First-principles data

Formula, System, Method, Remark, Barrier height from the adsorbed reactant to the transition state [eV], "Apparent activation barrier, referenced to the gas-phase reactant [eV]"
Ru(C6H6)(chd)* → Ru(C6H6)* + chd* on the Ru(10-15) surface, "chd: 1,3-cyclohexadiene", rev-vdW-DF2, "this method missed its lab check; the barrier may be too low, as DFT didn't follow the whole path; DFT didn't follow the whole path", 0.35, -3.73